First-principles data

With r2SCAN+rVV10, we obtain for C30H35N3O4 (P1) an energy separation ΔE to the next valence band of 0.21 eV.